Calculated properties

Formula  Symmetry  System  Functional  Remark  Result
TiVInC  P-3m1  -  GGA-PBEsol  -  lowest zone-center optical phonon frequency (negative if imaginary) 67.87 cm⁻¹; basal-plane ρe-ph at 300 K 25.83 μΩ·cm; phonon-induced electrical resistivity in the c direction at 300 K 60.72 μΩ·cm; total EPC strength λ 0.356; electronic mean free path at T = 300 K 10.61 nm
Ba2HgBiSb  P21/m  -  PET-OMAD-S (machine-learned potential)  -  VRH shear modulus G 12.01 GPa; Young's modulus E in the Hill approximation 31.59 GPa; Γ-point frequency of the computational cell's topmost phonon branch 113.1 cm⁻¹; Poisson's ratio from the Hill-averaged bulk and shear moduli 0.316; aggregate compressional wave velocity VP 2.500 km s⁻¹; polycrystalline shear wave velocity 1.297 km s⁻¹
Pd2S2IBr3  Pm  -  rVV10  -  cell volume per atom 24.7 Å³/atom
Sc4HfZrN4  C2/m  -  r²SCAN  -  E_f -1.69 eV per atom
Ag2LiRhH6  Fm-3m  -  PET-OMAD-S (machine-learned potential)  -  bulk elastic modulus 81 GPa
Sc2N  P63mc  +1.2% biaxial strain in the (11-20) plane  PET-MAD-S 1.6 (machine-learned potential)  -  E_strained − E_unstrained 3.001 meV/atom; ⟨σ∥⟩ (tension positive) 2.554 GPa
Fe6AlGaSi4  I4/mmm  +1.5% uniaxial strain along [001]  PET-MAD-S 1.6 (machine-learned potential)  -  E_strained − E_unstrained 2.446 meV/atom; σ_uniaxial (tensile > 0) 4.621 GPa
Zr2InZn  P4/mmm  -  r²SCAN  doubtful  ρλ product along [001] 23.28 10⁻¹⁶ Ω m²
Sc2GaZr3N6  C2/m  -  MACE-MPA-0 (machine-learned potential)  -  polycrystalline shear wave velocity 4.612 km s⁻¹; Debye characteristic temperature from elastic data 672.9 K
Hf2TaSe4Te2  C2/m  -  DFT-LDA  doubtful: it includes the strain energy of another functional's geometry  E_f -0.91 eV per atom
Rh2Al2Sn  P-3m1  -  HSE  -  lowest zone-center optical phonon frequency (negative if imaginary) 125.3 cm⁻¹
H2Cd2O3  P-3m1  -  r2SCAN+D3(BJ)  -  lowest zone-center optical phonon frequency (negative if imaginary) 72.30 cm⁻¹
V2Mn3Al  Cmmm  -  GGA-PBEsol  doubtful  bulk elastic modulus 217 GPa
CsLiSeO4  F-43m  -  r²SCAN  -  cell volume per atom 19.3 Å³/atom
HfScAu8Zn2  P-1  at 3 GPa  MACE-MPA-0 (machine-learned potential)  -  cell volume per atom 17.6 Å³/atom
Hg4SeS3  Amm2  -  GGA-PBEsol  -  Γ-point frequency of the computational cell's topmost phonon branch 278.4 cm⁻¹; energy of mixing ΔE_mix (reference states: HgS and HgSe, both in space group P42/mnm) 4.426 meV/atom